Computed values

FeOCl-type titanium nitride bromide, uniaxial strain ε = -1.5% along [001] by HSE06 → calculated energy band gap 1.59 eV
Pb2MgS2Se (P-3m1), +3% biaxial strain in the (0001) plane, other dimensions held by PBEsol → E_strained − E_unstrained 16.34 meV atom⁻¹, mean in-plane stress (negative in compression) 3.611 GPa